Calculated properties

formula & space group & system & functional & remark & result \\
\hline
cubic YOF & F-43m & - & DFT (r2SCAN) & without LO-TO splitting & top zone-centre optical mode 434 cm-1 \\
Ba4SrAu2O8 & I4/mmm & - & r²SCAN + spin-orbit coupling & - & undoped conductivity σ divided by scattering time τ at 900 K 0.00041 ×10¹⁸ per Ω m s \\
orthorhombic barium phosphide (Ba₅P₄) & Cmce & n-type carriers & HSE06 + spin-orbit coupling & - & (PF/τ)_max (300 K) 20 ×10¹⁰ W/(m K² s); (PF/τ)_max (600 K) 25 ×10¹⁰ W/(m K² s); (PF/τ)_max (900 K) 26 ×10¹⁰ W/(m K² s) \\
TbPO4 & I41/amd & at 600 K & DFT (r2SCAN) & - & phonon thermal conductivity 7.6 W/m·K; κL (isotopically pure) 7.6 W/m·K; phonon thermal conductivity for a grain size of 100 nm 5.3 W/m·K; phonon thermal diffusivity Dph 2.6 mm²/s; ρc_v 2.98 MJ/(m³ K); anharmonic phonon line width in % of frequency (heat-capacity-weighted average) 2.2 \\